Formula, Case, Functional, Result
the third transition state in the aqueous cleavage of the W-O bond of WO2(OH)-OWO2OH (a cluster model of WO3) by H3PO4, "no further explicit waters, etchant at 1 mol/L, a path on which the metal first binds the new group; at this point: W-O breaks", ωB97M-V/SMD//B3LYP-D4, W-O Wiberg bond order (bond to the leaving group) 0.04; q_IAO(central W) 2.16 e; leaving O atom charge (IAO) -0.70 e
the second transition state in the aqueous cleavage of the W-O bond of WO2(OH)-OWO2OH (a cluster model of WO3) by HF, "6 further explicit waters, etchant at 1 mol/L, a path on which the metal first binds the new group; at this point: H transfer", ωB97M-V/SMD//B3LYP-D4, W-O Wiberg bond order (bond to the leaving group) 0.36; q_IAO(central W) 2.11 e; leaving O atom charge (IAO) -0.88 e
"transition state 1 of the WO2(OH)-OWO2OH + HF2⁻ reaction in water (W–O scission, cluster model of WO3)", "2 further explicit waters, etchant at 1 mol/L, a path on which the metal first binds the new group; at this point: W-F forms", ωB97M-V/SMD//B3LYP-D4, W-O Wiberg bond order (bond to the leaving group) 0.97; q_IAO(central W) 2.12 e; leaving O atom charge (IAO) -0.82 e; W-F Wiberg bond order (forming bond) 0.05